We ran r²SCAN on MgZn2Te3 in Cmc21 (remark: without LO-TO splitting) and found that its highest phonon wavenumber at q = 0 (without LO–TO splitting) is 250 1/cm.
When TiTaRe2Mo4 in R-3m is calculated with PBEsol (remark: without LO-TO splitting), the highest phonon wavenumber at q = 0 (without LO–TO splitting) is 288 1/cm.
We ran SevenNet-l3i5 (machine-learned potential) on CsRbLi2S2 in P4mm (remark: without LO-TO splitting) and found that its highest phonon wavenumber at q = 0 (without LO–TO splitting) is 357 1/cm.
We ran r²SCAN on MgIrGa in I4mm (remark: doubtful: differences from other cells or methods may come from unequal k-meshes, smearings or other settings; without LO-TO splitting) and found that its highest phonon wavenumber at q = 0 (without LO–TO splitting) is 326 1/cm.